r2SCAN+U run on LiFe2Ga2RhO8 in P43212 finished: G = 74 GPa, Young's modulus = 196 GPa
r²SCAN run on TaMoCN in P3m1, (10-11) surface finished: surface energy γ = 3.20 J/m2
r²SCAN run on CaNi2Al8 in Pbam finished: V/N = 16.1 Å³ per atom
r²SCAN run on layered perovskite Sr2MoO4 in I4/mmm finished: intermediate-to-maximum principal plasma frequency ratio = 0.14, solar absorptivity of a planar surface = 66 %, daylight transmittance at a film thickness of 10 nm = 80 %, localized surface plasmon resonance quality factor −ε1/ε2 at 633 nm = 0.00, power reflection coefficient at 633 nm = 26 %, average interband ε2 from 800 to 2500 nm = 2.1
r²SCAN run on Na2Li2Zn15(10-11) in R-3m, alternative slab cut finished: surface energy γ = 0.84 J/m2
r²SCAN run on CsWO3 in Pm-3m finished: calculated bandgap energy = 0.00 eV
r²SCAN run on CdRh2S4 in Fd-3m finished: E_form = -0.69 eV per atom
r2SCAN+rVV10 run on RbInSb4 in C2, temperature: 300 finished: highest principal lattice thermal conductivity (LTC) at 300 K from an r2SCAN phonon BTE calculation = 1.35 W/mK, κL (avg., isotopically pure, 300 K, r2SCAN-BTE) = 0.82 W/mK, four-phonon (4ph) share of scattering among the phonons responsible for heat transport at 300 K from the Peierls–Boltzmann equation in r2SCAN = 17.0 %, MFP below which phonons contribute 50% of κ_lat at 300 K (r²SCAN, BTE) = 18.4 nm, r2SCAN phonon thermal conductivity in the a direction at 300 K from Boltzmann transport theory = 1.35 W/mK, lattice contribution to the thermal conductivity along b at 300 K (Boltzmann transport, r2SCAN meta-GGA) = 0.76 W/mK
r²SCAN run on CaNi8F24 in R32 finished: G = 39 GPa, Young's modulus = 96 GPa
r2SCAN with independent particles and G0W0's gap, where absorption reaches 1 per μm run on Mg19BeSe19S in R3m, gap: G0W0, wavelength: 589, thickness: 500 (remark: by direct transitions alone, 1.91 eV above the indirect gap) finished: absorption onset (α = 1 μm⁻¹) = 3.62 eV
r²SCAN run on MgGaTiN3 in Cc finished: theoretical density = 4.22 g/cc, E_hull (compound itself excluded from the hull) = 89 meV/atom, cohesion energy = 5.11 eV per atom
r²SCAN run on Ti4Ge2N7 in R-3m finished: E_form = -1.24 eV per atom
r²SCAN run on Mo2AlSi3(11-22) in P3112 finished: E_vac − EF = 4.51 eV
G₀W₀@r2SCAN run on calcium pyrotantalate in Fd-3m finished: p-type Fermi surface complexity factor Nv*K* from G0W0 = 1.8, single-shot GW effective mass of holes in the lightest direction = 2.85 m0, G₀W₀ quasiparticle hole mass in the direction of largest mass = 2.85 m0, assured hole Fermi-surface complexity factor Nv*K* at the G₀W₀ level = 1.8, assured hole density-of-states effective mass (G0W0) = 4.15 m0
r²SCAN run on WCrSi4 in P6422 finished: incompressibility = 223 GPa
r2SCAN with the gap of HSE06, with independent particles run on Ca2Al3C4 in C2/m finished: k (film, λ = 193 nm) = 1.44, refractive index n of the film at 193 nm = 2.55
r²SCAN run on SnGe2O6 in Pbcn finished: theoretical density = 6.66 g/cc, E_hull (compound itself excluded from the hull) = 38 meV/atom, cohesion energy = 4.92 eV per atom
HSE06 run on InSiPSe in R3m finished: HSE06 Fermi surface complexity factor for electrons = 14.2, smallest principal electron effective mass (HSE06) = 0.29 m0, maximum eigenvalue of the electron effective mass tensor at the HSE06 level = 0.98 m0, smallest HSE06 direct gap between the first and second conduction bands near the band edge = 0.56 eV, assured electron complexity factor (HSE06) = 6.1, assured conduction-band density of states effective mass at the HSE06 level = 1.16 m0
PBEsol run on BeZrSe in P-3m1 finished: theoretical density = 5.38 g/cc, E_hull (compound itself excluded from the hull) = 324 meV/atom, electronic density of states at the Fermi level N(EF) = 0.82 per eV per atom
DD-RSH-CAM with spin-orbit coupling run on gamma-In2Se3 in P61 finished: calculated bandgap energy = 2.24 eV [measured: band gap = 1.81 eV (γ)]
r2SCAN+rVV10 run on CaSn2S4 in Cmmm finished: photon-energy span of the hyperbolic band = 0.17 eV, chroma √(a*² + b*²) = 15, lightness index L* = 59, a* value = 8, b* value = -12, minimum plasma frequency over polarization directions = 3.65 eV
r²SCAN run on Hf4Si3AsTe4 in P-42m finished: ρ(300 K) for 8 nm × 8 nm wire from r2SCAN = 25.5 μΩ-cm
rev-vdW-DF2 run on Pt7Se8 in P-3m1 finished: net spin moment = 0.00 Bohr magnetons per atom
G₀W₀@r2SCAN run on KMoSbO5 in P21/c finished: calculated lowest direct QP bandgap (G0W0, before subtracting the exciton binding energy) = 5.53 eV
r2SCAN+rVV10 run on Sc2CoNi(110) in Fm-3m finished: E_vac − EF = 3.97 eV
spin-polarised G₀W₀@r2SCAN (with PBEsol+U's spin-orbit coupling added) run on vanadium monoxide in Pmmn, start: r²SCAN finished: spin–orbit-corrected G₀W₀(r²SCAN) bandgap = 2.34 eV, CBM exchange splitting Δex (G₀W₀/r²SCAN + SOC) = 0.00 eV, E(lowest empty d) − E_CBM (G₀W₀/r²SCAN + SOC) = 0.12 eV
r2SCAN+rVV10 run on Pb7GeTe8 in Fm-3m finished: V/N = 33.4 Å³ per atom
r²SCAN run on InSiAsO6 in P-31c, temperature: 300 finished: c-axis κ_lat at 300 K from first-principles Boltzmann transport (r²SCAN) = 16.97 W/mK
G₀W₀@r2SCAN (with r2SCAN's spin-orbit coupling added) run on orthorhombic zinc germanium nitride finished: calculated spin-orbit-corrected G0W0 minimum direct gap = 3.45 eV, calculated G₀W₀+SOC gap difference Eg(direct) − Eg(fundamental) = 0.00 eV
r²SCAN run on YScZr2N4(001) in P4/mmm finished: surface energy γ = 1.26 J/m2
linear response in r2SCAN run on Nb4MoGaAl2 in I4/mcm finished: electron-phonon interaction constant λ = 0.44
r²SCAN run on LaPt4Cu in P-6m2 finished: net spin moment = 0.00 Bohr magnetons per atom